First-principles data

Ga4NAs3 (P3m1) was studied in HSE06, where its calculated energy band gap equals 0.00 eV.